DFT results

Formula, Space group, Theory, Shear modulus G [GPa], Young's modulus E [GPa]
SrAlSn, "P-6m2, #187", r2SCAN meta-GGA, 29, 71
BaAg9, "C2/m, #12", GGA-PBEsol, 24, 64
Sc3Zr3TaN8, "R-3m, #166", r2SCAN meta-GGA, 159, 382
Ta2Ir2InSb, "P-4m2, #115", r2SCAN+rVV10, 81, 213